Calculated properties

## Co10FeMn3 in Pm
MACE-MPA-0 (machine-learned potential) results
energy of mixing from Mn2Co5 and Fe2Co5 in the R-3m structure: -5.104 meV/atom